AlF on the Al-terminated (10-11) surface of Ni2Al3 / detailed balance with unit sticking on RPBE//rev-vdW-DF2 (remark: the same calculation in rev-vdW-DF2 missed its lab check on binding energies) / common logarithm of the desorption rate coefficient k_des in s⁻¹ at 200 °C: -4.6 / common logarithm of the desorption rate coefficient k_des in s⁻¹ at 300 °C: -1.1 / common logarithm of the desorption rate coefficient k_des in s⁻¹ at 400 °C: 1.4
AlI adsorbed on the ZrAl3(110) surface, D0₂₃ structure, Al-terminated / detailed balance with unit sticking on RPBE//rev-vdW-DF2 (remark: the same calculation in rev-vdW-DF2 missed its lab check on binding energies) / common logarithm of the desorption rate coefficient k_des in s⁻¹ at 200 °C: -1.2 / common logarithm of the desorption rate coefficient k_des in s⁻¹ at 300 °C: 1.8 / common logarithm of the desorption rate coefficient k_des in s⁻¹ at 400 °C: 3.8